First-principles data

- Cu$_{2}$PSe$_{4}$F (space group C2, #5): r2SCAN+rVV10 volume 23 Å^3/atom
- Ni2GaAl3As2 (space group R3m), no spin: r²SCAN volume 17 Å^3/atom
- IrPtBr$_{7}$ (space group C2/m, #12): r2SCAN+rVV10 volume 27 Å^3/atom
- InBi$_{3}$Se$_{6}$ (space group P2$_{1}$/m, #11): r2SCAN+rVV10 volume 29 Å^3/atom
- La2CoSb3 (space group P-1): r2SCAN+rVV10 volume 29 Å^3/atom
- MnV$_{4}$Ta (space group F$\bar{4}$3m, #216): r²SCAN volume 14 Å^3/atom
- NiY$_{2}$SiO$_{6}$ (space group P2$_{1}$/c, #14): r2SCAN+U volume 13 Å^3/atom
- Sc$_{2}$SrO$_{2}$ (space group P1, #1), spin polarisation off: r²SCAN volume 21 Å^3/atom
- CuY$_{2}$O$_{4}$ (space group Cmce, #64): r²SCAN volume 12 Å^3/atom
- ZrCu$_{2}$O$_{4}$ (space group P$\bar{1}$, #2): r²SCAN volume 11 Å^3/atom
- InAlN2 (space group Pna21): r²SCAN volume 13 Å^3/atom
- Mo$_{2}$Cu$_{2}$Te$_{5}$ (space group P1, #1): r2SCAN+rVV10 volume 24 Å^3/atom
- V$_{2}$ScGdGe$_{2}$ (space group I4mm, #107): r²SCAN volume 19 Å^3/atom
- Pt$_{3}$RhCo$_{4}$ (space group R$\bar{3}$m, #166): r²SCAN volume 13 Å^3/atom
- Nb$_{2}$MgSi (space group Pmc2$_{1}$, #26): r²SCAN volume 18 Å^3/atom
- ordered Ge$_{0.75}$Si$_{0.25}$ (space group Pmma, #51): r²SCAN volume 22 Å^3/atom
- AlNaO$_{2}$ (space group P4$_{1}$2$_{1}$2, #92): r2SCAN+rVV10 volume 12 Å^3/atom
- Ru$_{4}$C (space group P2/m, #10): r²SCAN volume 13 Å^3/atom
- Au4Bi2S (space group Cmmm): r2SCAN+rVV10 volume 22 Å^3/atom
- Ni$_{4}$CoAsTe$_{2}$ (space group R$\bar{3}$m, #166): r²SCAN volume 15 Å^3/atom
- AlGaScFeN$_{4}$ (space group I4/mmm, #139): r²SCAN volume 10 Å^3/atom
- Au2(SO3)Se3 (space group Pmma): r2SCAN+rVV10 volume 23 Å^3/atom
- InPd$_{3}$Si$_{4}$ (space group P$\bar{1}$, #2): r²SCAN volume 17 Å^3/atom
- GaZn$_{2}$SbN$_{4}$ (space group Pc, #7): r2SCAN+rVV10 volume 12 Å^3/atom